Crystal	Symmetry	Case	Method	Remark	Result
Al3In2As5	No. 119	at 3 GPa	hybrid DFT (HSE06)	without LO-TO splitting	maximum zone-center phonon frequency (no LO-TO splitting) 393 cm⁻¹
zinc-blende InP	F-43m	-1% biaxial strain in the (110) plane	CHGNet 0.3.0 (machine-learned potential)	-	elastic strain energy 0.581 meV atom⁻¹; avg. in-plane stress (+ = tension) -0.282 GPa
RhLaSi	No. 129	cell parameters taken from CaRhSi	hybrid DFT (HSE06)	-	density of states within about 0.2 eV of the Fermi energy 0.643 states/eV per atom
AsS2	C2/m	-	rVV10	-	mean atomic volume 23.2 Å³ per atom
KHBr2	No. 140	-	r2SCAN+D3(BJ)	-	hole effective mass m_h* harmonically averaged over directions 1.040 mₑ
Bi2LaO4Br	No. 123	under uniaxial strain of -1.6% in the [100] direction	DFT (r2SCAN)	-	unit-cell parameter c 9.435 Å; D_calc 7.879 g/cm^3; avg. NN distance r_NN 2.434 Å; shortest Bi–neighbor distance in the first coordination shell 2.237 Å; longest Bi–neighbour distance in the first coordination sphere 2.259 Å; average Poisson strain 0.529 %
RuAu5	Cmmm	-	DFT (LDA)	-	net magnetic moment μ 0.00 μB/atom
RhSi2	No. 225	-	PET-OMat-S (machine-learned potential)	without LO-TO splitting	maximum zone-center phonon frequency (no LO-TO splitting) 266 cm⁻¹
kesterite SnZnCu2S4	-	-4.5% strain along [001], no Poisson relaxation	hybrid DFT (HSE06)	-	calculated band gap E_g 1.36 eV
CrZr2N	No. 164	-	DFT (r2SCAN)	-	speed of sound (shear waves, polycrystal) 3.586 km s⁻¹; elastic Debye temperature θ_D 465.4 K
SnHf3Se8	No. 3	-	DFT (PBEsol)	-	density of states within about 0.4 eV of the Fermi energy 0.238 states/eV per atom
Sn2PdAg5Mg4	No. 8	-	PET-MAD-S 1.6 (machine-learned potential)	-	formation energy -0.23 eV per atom
MoWO6	No. 160	-	AM05	doubtful: it includes the strain energy of another functional's geometry	formation energy -1.97 eV per atom
ZnZr2N	No. 166	-	vdW-DF-C09	-	formation energy -1.25 eV per atom
MgCaPH	No. 166	+2% (11-20) biaxial strain	PBEsol+D3(BJ)	-	calculated minimum direct band gap 2.114 eV
Ag2B	No. 71	-	hybrid DFT (HSE06)	-	density of states within about 0.4 eV of the Fermi energy 0.359 states/eV per atom; maximum phonon frequency at Γ (simulation cell) 286.5 cm⁻¹
Ag2La2Ca2SeS5	No. 8	-	DFT (PBEsol)	-	formation energy -1.58 eV per atom
CdHg4S5	No. 119	-	mBJ	-	calculated minimum direct band gap 0.962 eV
RuLa2Ca2	No. 123	-	optB88-vdW	-	mean atomic volume 35.1 Å³ per atom
SnGeSi4	No. 44	at 1 GPa	PET-OMat-S (machine-learned potential)	-	mean atomic volume 22.9 Å³ per atom
ZnCuBa2	No. 160	-	vdW-DF	-	density of states within about 0.2 eV of the Fermi energy 0.766 states/eV per atom; avg. Fermi velocity v_F 4.180 10⁵ m/s
ReCaBr5Cl	No. 1	cell parameters taken from CaMnBr5Cl	rVV10	-	maximum local spin moment 1.984 Bohr magnetons
Ga5Al3Sb8	Amm2	-	DFT (LDA)	doubtful: it includes the strain energy of another functional's geometry	formation energy -0.14 eV per atom
WZnAl2	I-4m2	-	DFT (PBEsol)	-	mean atomic volume 14.4 Å³ per atom
Fe3MnCo4	No. 229	-	PBEsol+SOC	-	net magnetic moment μ 2.27 μB/atom
NiCoRuW	No. 47	+3% (001) biaxial strain	DFT (PBEsol)	-	density of states within about 0.2 eV of the Fermi energy 0.834 states/eV per atom; avg. Fermi velocity v_F 2.579 10⁵ m/s; degree of spin polarisation around E_F -28.02 %; maximum local spin moment 0.503 Bohr magnetons; elastic strain energy 31.36 meV atom⁻¹; avg. in-plane stress (+ = tension) 12.48 GPa
TlMgO6I	No. 149	-	DFT (LDA)	-	softest optical mode frequency at q = 0 (negative if unstable) 94.81 cm⁻¹
Pt3Se8	No. 148	-	DFT (PBEsol)	-	density of states within about 0.4 eV of the Fermi energy 0.547 states/eV per atom
TiCu2Ag2Te4	No. 121	-	DFT (PBEsol)	-	softest optical mode frequency at q = 0 (negative if unstable) 46.87 cm⁻¹
Ni2CoPtSi2	No. 99	cell parameters taken from PtPdNi2Si2	DFT (r2SCAN)	without LO-TO splitting	maximum zone-center phonon frequency (no LO-TO splitting) 447 cm⁻¹
BeCsBrCl2	No. 9	under uniaxial strain of +2.4% in the [100] direction	DFT (r2SCAN)	-	mean atomic volume 32.0 Å³ per atom
Ag4PdRh	No. 47	-	DFT (PBEsol)	-	softest optical mode frequency at q = 0 (negative if unstable) 58.79 cm⁻¹